First-principles data

When rock-salt CrN (space group Fm-3m) is calculated with MS2, the a-axis length is 4.133 angstrom. Experimentally, CrN (Fm-3m) has a = 4.148 Å (rock salt (B1), powder, varies with formation temperature, X-ray diffraction).